LuCu2 (Imma), r2SCAN structure, axes a < b < c
functional: hybrid DFT (HSE06)
mean Fermi velocity v_F: 7.11 ×10⁵ m/s

coincidence interface of Si-terminated CoSi2(111) with N-terminated wurtzite AlN(000-1), surface cell ratio 9:13, misorientation 13.9°, ε1 = 0.7% and ε2 = 0.7% in AlN
functional: DFT (PBEsol)
remark: not checked against measurements; an idealized interface
work of separation for cohesive failure in the CoSi2, leaving its interfacial layer bonded to the other side: 3.02 J m-2

gaseous BCl(NH2)⁻, anion of: amidochloroboron
functional: ωB97M-V//ωB97X-D3(BJ)
ground-state spin multiplicity (2S + 1): 1

CoSi(100) slab with one Ga atom substituted at the Co site 3.0 Å below its Co/Si-terminated surface
functional: RPBE on rescaled rev-vdW-DF2 geometries
remark: the same calculation in rev-vdW-DF2 missed its lab check on pure metals; the clean slab may be magnetic; metastable, as a structure with a displaced host atom lies lower
substitution energy ΔE_sub (Ga source: GaH3 gas minus 3/2 H2, Co sink: bulk ferromagnetic Co): 0.89 eV

interstitially incorporated O2 molecule in amorphous gallium-zinc oxide (Ga:Zn molar ratio of 1:2), at the edge of a void, where it stays an S = 1 O2 molecule at net charge 0, neither O attached to a metal atom
functional: DFT (r2SCAN)
remark: a learned potential made the glass; not checked against measurements, and a related check on crystals missed; one site in one model
effective two-electron correlation energy (U_eff): -0.11 eV

amorphous SiO2 with 4.1 OH per nm², tetraisopropoxohafnium adsorbed on a full inhibitor layer of (dimethylamino)trimethylsilane (bound by SiMe3(NMe2) + H* → SiC3H9* + C2H7N; 2.8 per nm²), 1.45 nm² cell, gas at 10 Pa
functional: transition-state theory on ωB97M-V//r2SCAN+rVV10
remark: not checked against measurements; one patch of a glass that a learned potential made; the slab has a lower form; with estimated vibrations
log10(equilibrium coverage) of the molecularly adsorbed species at 250 °C, as a fraction of sites and with reactions neglected: -7.9

gaseous SiCpF, name: (cyclopentadienyl)fluorosilicon
functional: CCSD(T)//ωB97X-D3(BJ)
remark: not checked against measurements; the ion is at best metastable
electron affinity (adiabatic, anion rearranged): 0.13 eV
vertical detachment energy (VDE) of the structurally rearranged anion: 0.88 eV

the reaction cyclo[C(C(C)(CH3))CHCC(CH2)CHCH]* → cyclo[C(C(C)(CH3))CCC(CH2)CHCH]* + H* on Ru(0001)
functional: rev-vdW-DF2
length of the breaking C-H bond in the transition state: 1.49 Å
TS imaginary mode frequency with a frozen slab (absolute value): 765 cm-1
net atomic Bader charges summed over the adsorbate in the transition state: -1.09 e
ZPE correction to the forward barrier: -0.09 eV

amorphous phase of In-Ga-Zn-O with 4:1:1 cation stoichiometry, O atom (of a hydroxyl; neighbours Zn at 1.99 Å (which has 5 O), Ga at 2.07 Å (5 O), In at 2.24 Å (6 O); H at 1.025 Å; 1.03 Å from the defect) at interstitial H (charge +1; as a hydroxyl; nearest metals Zn at 2.3 Å, In at 2.6 Å, Ga at 2.7 Å, In at 2.7 Å and In at 2.9 Å)
functional: LAK on r2SCAN geometries
remark: such values missed their lab check; a learned potential made the glass; includes a lasting rearrangement of the glass
NQCC C_Q for ¹⁷O: -3.19 MHz
quadrupole asymmetry parameter η: 0.65

rutile-based superlattice of TiO2 and GeO2 layered parallel to the (100) plane, 7/1 cation-layer period, stress-free, P2/m symmetry, axes of the parent rutile cell
functional: DFT (PBEsol)
remark: the same calculation in PBEsol on the r2SCAN+rVV10 structure missed its lab check
aa component of the electronic dielectric tensor: 6.80
high-frequency dielectric constant along b: 6.86
high-frequency dielectric constant along c: 8.35

wurtzite gallium(III) nitride, complex of an interstitial F atom and an interstitial F atom, charge -1, spin 1/2, about Cs symmetry, nucleus: Ga with 4 N at 1.96 to 1.97 Å, 2.46 Å from the atom with the most spin
functional: hybrid DFT (HSE06)
⁶⁹Ga nuclear quadrupole coupling eQV_zz/h: 5.73 MHz
η: 0.50
net unpaired spin inside the atomic Voronoi polyhedron: 0.002 electrons
local s-channel spin population (PAW-sphere projection): -0.005 electrons
net p-electron spin within the atom's projector augmented-wave sphere: -0.007 electrons
d contribution to the site's PAW-sphere spin magnetisation: 0.009 electrons

anatase TiO2 co-doped with 1 Zn and 2 Sb on Ti sites per 8 formula units, most stable arrangement identified, P2 cell fully relaxed at 0 GPa, ideal anatase axis convention with a ≤ b
functional: PBEsol on r2SCAN+rVV10 geometries
remark: this method missed its lab check
aa component of the electronic dielectric tensor: 5.61
high-frequency dielectric constant along b: 5.61
high-frequency dielectric constant along c: 5.31

amorphous TiO2 surface with an OH density of 4.1 nm⁻², reaction [C4H9O3P]H* + MoCl5 → [C4H9O3P]MoCl4* + HCl at a full inhibitor layer of butylphosphonic acid (bound by BuPO3H2 + OH* → PC4H10O3* + H2O; 3.4 per nm²), less one molecule per cell,, A = 1.46 nm² per cell
functional: HSE06-D3(BJ)//r2SCAN+rVV10
remark: not checked against measurements; from a constrained structure, not a true saddle; one patch of a glass that a learned potential made; the products lie above the transition state; the reference layer relaxed to a lower form
apparent activation energy relative to the separated reactants: -0.68 eV

wurtzite ZnO (P63mc), Ru on Zn's site, charge +1, spin 5/2, about C3v symmetry, nucleus: Ru with 4 O at 2.04 to 2.05 Å, part of the defect and with the most spin
functional: DD-PBE0 on HSE06 geometries
remark: transition-metal guests' couplings missed their lab check; the orbital term is left out, and may be large
isotropic HFCC of ¹⁰¹Ru: 84.6 MHz
¹⁰¹Ru uniaxial hyperfine parameter (A∥ − A_iso)/2: -0.03 MHz

wurtzite-structure Al0.67Sc0.33N with 16.7% of its cation sites occupied by B, (0001) layer, +2% biaxial strain, one quasi-random Al24Sc16B8N48 structure, lowest polarization-inversion path found with no constraint on the path, 48 formula units
functional: DFT (LDA)
remark: not checked against measurements
ferroelectric switching barrier: 56.3 meV per formula unit

gas-phase dissociative ionization e⁻ + nPrCHO → nPr + HCO⁺ + 2 e⁻, parent molecule: butanal
functional: B2GP-PLYP-D3(BJ)//ωB97X-D3(BJ)
remark: this method's mean absolute error is over its lab check's limit
0 K thermochemical limit for the reaction: 11.61 eV

amorphous phase of In-Ga-Zn-O with 1:1:2 cation stoichiometry, In atom (bonded to 6 O; 3.69 Å from the defect) at an O vacancy (charge 0; the missing O was bonded to 1 In, 1 Ga and 2 Zn; nearest metals In at 1.5 Å, Zn at 2.2 Å, Zn at 2.3 Å, Ga at 2.7 Å and Zn at 3.5 Å)
functional: HSE06 on r2SCAN geometries
remark: such values missed their lab check, which had only other elements; a learned potential made the glass
¹¹⁵In nuclear quadrupole coupling constant (C_Q): 247 MHz

dissociation step *CH3C → *CH3 + *C on the (111) facet of Pt
functional: harmonic transition-state theory on rev-vdW-DF2
remark: this method missed its lab check on barriers
log10 k_fwd (s⁻¹) at 200 °C: -5.5
log10 k_fwd (s⁻¹) at 300 °C: -2.3
log10 k_fwd (s⁻¹) at 400 °C: 0.1
log₁₀(k_−1/s⁻¹), reverse step, per site with θ = 1 for each reacting adsorbate, T = 300 °C: 4.4

As on Ga's site near the interface of Al2O3 on As-terminated In0.5Ga0.5As(001), 8.4 Å into the In0.5Ga0.5As from interface 2, the lower As-terminated (001) face of In0.5Ga0.5As against Al2O3, at a site bonded to 4 As
functional: hybrid DFT (HSE06)
remark: one site in one model; this method missed its lab check
effective electron correlation energy, U_eff, of the defect in charge state +1: 0.27 eV

ferroelectric LiTaO3 (R3c), interstitial Zn, in the growth that favours it most, with chemical potentials relative to the elements of 0 eV for Zn
functional: r2SCAN with HSE06 band edges
remark: a lower state may be missing; not checked against measurements
ΔE_f(q = +1) with the Fermi energy at the VBM: -1.43 eV

the reaction CH3C(C)CH* → CH2C(C)CH* + H* on N-terminated ε-TaN(10-11)
functional: r2SCAN+rVV10//rev-vdW-DF2
remark: the same calculation in rev-vdW-DF2 missed its lab check
activation energy (E_a) relative to the adsorbed reactant state: 1.19 eV

gas-phase release of a singly charged hydrogen cation from NbH3⁺ to form NbH2
functional: ωB97M-V//ωB97X-D3(BJ)
remark: not checked against measurements
D(0 K): 8.22 eV

rock-salt AlN doped with 25 at.% Er (cation basis), stress-free, Al36Er12N48 SQS supercell, one configuration
functional: r2SCAN+rVV10
remark: not checked against measurements
cell parameter a: 4.311 Å

NiAl (Pm-3m), Al on Ni's site paired with one Ni vacancy
functional: RPBE
remark: not checked against measurements
E_b (Ni vacancy and Al on Ni's site, energy released on pairing): 0.07 eV

Ge(100)-(2×1), with one OH and one H on each dimer, and every OH on the same side of the row, band of the rock of CH3 bonded to N (the 2nd highest in wavenumber of 3 such; 3 modes per cell) at the reacting site after the step O-H* + Hf(NMe2)4 → O-Hf(NMe2)3* + HNMe2, 1.3 nm² cell
functional: r2SCAN+rVV10
remark: not checked against measurements; this method's intensities are noisy on Si and Ge, and weak ones by twofold or more; the product may have lower forms
infrared band strength per cell for out-of-plane polarisation: 1.7 km/mol

5-layer stack of WS2 in AbA BcB CaC BcB CaC stacking, anion positions in capital letters, lowest atomic plane first
functional: HSE06 on r2SCAN+rVV10 geometries
remark: not checked against measurements
VB edge position at Γ relative to E_vac on the upper side: -5.549 eV
VBM weight on layer 1 from the bottom: 4 %
VBM weight on layer 2 from the bottom: 23 %
VBM weight on layer 3 from the bottom: 41 %
VBM weight on layer 4 from the bottom: 27 %
VBM weight on layer 5 from the bottom: 6 %

non-crystalline In-Ga oxide of metal composition In:Ga = 3:1, In atom (bonded to 5 O; 3.42 Å from the defect) at an O vacancy (charge +2; the missing O was bonded to 3 In and 1 Ga; nearest metals Ga at 1.9 Å, In at 2.3 Å, In at 2.5 Å, In at 2.5 Å and In at 3.4 Å)
functional: LAK on r2SCAN geometries
remark: such values missed their lab check, which had only other elements; a learned potential made the glass; includes a lasting rearrangement of the glass
¹¹⁵In nuclear quadrupole coupling constant (C_Q): -190 MHz

palladium monosilicide (Pnma, No. 62), V_Pd-V_Si divacancy
functional: RPBE + transition-state theory with r2SCAN vibrations
remark: the same calculation in r2SCAN missed its lab check on diffusion in compounds; a lower path may exist
log10(D_defect,b / cm² s⁻¹) at 300 °C: -8.4

gas-phase reaction Al(MeCp)I2 → AlHI2 + cyclo[C(CH2)CHCHCHCH]
functional: transition-state theory on PBE0-D3(BJ) with Lindemann falloff
remark: the same calculation in ωB97M-V missed its lab check on main-group rates; the saddle lies below the separated products; a bond opens before this saddle, over an unknown barrier
log10 of the upper limit to the rate constant in s⁻¹ at 300 °C in 100 Pa of N2: -6.2

tetragonal rutile stannic oxide, interstitial As atom, using elemental reference phases for the atomic chemical potentials
functional: r2SCAN with HSE06 band edges
remark: a lower state may be missing; an unsure finite-size correction; the guest may have taken a host atom's site; not checked against measurements
defect formation energy E^f for a mid-gap Fermi level: 1.48 eV
favoured charge state with the Fermi energy at the middle of the band gap: 3 e

non-crystalline In-Zn oxide of metal composition In:Zn = 2:1, O atom (bonded to 3 In; 1.54 Å from the defect) at interstitial H (charge +1; as a hydroxyl; nearest metals Zn at 2.3 Å, In at 2.6 Å, In at 2.7 Å, In at 2.8 Å and In at 2.8 Å)
functional: DFT (r2SCAN)
remark: not checked against measurements; a learned potential made the glass; without the cell's charged background, about 0.2 eV higher per unit of positive charge; with the core hole its sign may differ
initial-state oxygen 1s core-electron binding energy minus its mean value in the film without defects: 0.09 eV
initial-state O 1s core-level binding energy shift relative to the same atom in the defect-free structure: 0.42 eV

C2H2O3²⁻ dissolved in water, singlet; ligand, in any protonation state: glycolate
functional: B3LYP-D4/C-PCM with no outer waters
harmonic wavenumber of the highest-frequency mode: 2829 cm-1